First-principles data

## bixbyite yttrium oxide, Ge-O pair (Ge(Y)–Oᵢ), charge +2, spin 1/2, on the Y site with 6 O at a mean 2.28 Å, about C1 symmetry, nucleus: Y with 6 O at 2.20 to 2.46 Å, 2.35 Å from the atom with the most spin
HSE results
remark: the isotropic part lacks core polarization
smallest-magnitude principal value of the ⁸⁹Y hyperfine tensor: 4.79 MHz
⁸⁹Y HFC principal value (middle in magnitude): 4.80 MHz
⁸⁹Y principal hyperfine coupling constant (largest in magnitude): 5.39 MHz